Computed values

1. RbAg3HfS4 in P-43m: r²SCAN + spin-orbit coupling split-off energy Δso 0.072 eV, VB spin splitting 0.00 meV, spin splitting ΔCB 0.00 meV